[r2SCAN] tetragonal Ba5ZnGa2 [I4/mcm, #140]: net magnetization = 0.006 T, spin polarization at the Fermi level = 33 %
[r2SCAN] rhombohedral Ti2SbS [R3m, #160]: ε_2^inter(0.5 eV) = 33, ε_2^inter(0.75 eV) = 25, ε_2^inter(1 eV) = 31, ε_2^inter(1.25 eV) = 27, ε_2^inter(1.5 eV) = 25, ε_2^inter(2 eV) = 21
[r2SCAN] tetragonal CaCuBN [P4/nmm, #129]: volume per atom = 12.2 Å^3/atom
[r2SCAN] Pd6P [P21/c]: unscreened plasma frequency = 3.27 eV, root-mean-square Fermi velocity = 3.61 ×10⁵ m/s, product of electrical resistivity ρ and carrier mean free path λ = 18.4 ×10⁻¹⁶ Ω m², minimum plasma frequency = 3.15 eV, plasma frequency along the direction where it is highest = 3.38 eV, product of bulk resistivity and mean free path (ρ_0λ) along the optimal axis = 17.4 ×10⁻¹⁶ Ω m²